compound	symmetry	system	method	remark	Eb(solute–vacancy), with Eb > 0 for attraction [eV]
dititanium nitride	P42/mnm	In diffusing by the vacancy mechanism, substituting for Ti, as a complex with a vacant Ti site	optB86b-vdW on r²SCAN geometries	not checked against measurements; the host rearranges differently round the pair and the lone vacancy	1.17